compound, space group, case, method, remark, result
TaSi2, P6222, "randomly placed Ta vacancies, 5.8 per 100 lattice sites, or 17% of the Ta sites, atoms at rest, averaged over directions", LDA + Kubo-Greenwood on PBEsol geometries, not checked against measurements, residual resistivity 182 μΩ cm; residual resistivity per defect concentration 31 μΩ cm per % of sites
tantalum(IV) carbide (TaC), No. 225, "random distribution of Cl on the C sublattice, mean over directions with stationary atoms, defect-to-lattice-site ratio 5.8:100, or 12% of the carbon positions", r2SCAN + Kubo-Greenwood on PBEsol geometries, not checked against measurements, residual resistivity 76.6 μΩ cm; residual resistivity per defect concentration 13 μΩ cm per % of sites
AlIr, No. 221, "N atoms dispersed at random in the lattice interstices, c = 6.1/100 per lattice site, initialized at the position found in a DFT site search, static ions, averaged over current directions", LDA + Kubo-Greenwood on PBEsol geometries, "not checked against measurements; spin-orbit coupling, which is left out, would probably raise it; the interstitials may not be on their most stable site; another site could change it twofold or more; many interstitials left their starting site; a cell changed shape, which a film might not allow; not fully relaxed", residual resistivity 101 μΩ cm; residual resistivity per defect concentration 16 μΩ cm per % of sites
amorphous Ru80B20, -, "melt-quenched, atoms at rest", r2SCAN + Kubo-Greenwood on PBEsol geometries, this method missed its lab check on glasses; a learned potential made the glass, residual resistivity 103 μΩ cm
TiAl2, No. 65, "chemical (antisite) disorder, long-range order parameter S = -0.01, with 1 fully ordered and 0 fully disordered, static lattice, directionally averaged", LDA + Kubo-Greenwood on PBEsol geometries, "not checked against measurements; run without spin, though such a defect may be magnetic", residual resistivity 145 μΩ cm
TiSi, Pnma, "randomly placed Ti atoms on Si sites, 3.1 per 100 lattice sites, or 6% of the Si sites, atoms at rest, averaged over directions", LDA + Kubo-Greenwood on PBEsol geometries, "not checked against measurements; may be somewhat high, as the method gives the perfect crystal a resistivity too; the host has few or slow carriers, so it may be off severalfold; run without spin, though such a defect may be magnetic", residual resistivity 157 μΩ cm; residual resistivity per defect concentration 50 μΩ cm per % of sites
Cr3Si, Pm-3n, "randomly placed Si atoms on Cr sites, 6.2 per 100 lattice sites, or 8% of the Cr sites, atoms at rest, averaged over directions", PBEsol + Kubo-Greenwood, not checked against measurements, residual resistivity 74.3 μΩ cm; residual resistivity per defect concentration 12 μΩ cm per % of sites
hafnium monosilicide (HfSi), No. 62, "random distribution of Hf on the Si sublattice, mean over directions with stationary atoms, defect-to-lattice-site ratio 6.2:100, or 12% of the silicon positions", r2SCAN + Kubo-Greenwood on PBEsol geometries, "not checked against measurements; spin-orbit coupling, which is left out, would probably raise it", residual resistivity 172 μΩ cm; residual resistivity per defect concentration 28 μΩ cm per % of sites